| Crystal | System | Functional | Remark | Effective correlation energy U (charge +1) [eV] |
|---|---|---|---|---|
| an O vacancy near the interface of SiO2 on the polar faces of 4H-SiC (model 3) | 2.7 Å into the amorphous SiO2 from interface 1, the Si face, (0001), of 4H-SiC against SiO2, at a site bonded to 2 Si | r2SCAN | one site in one model; the same calculation in HSE06 missed its lab check | -0.89 |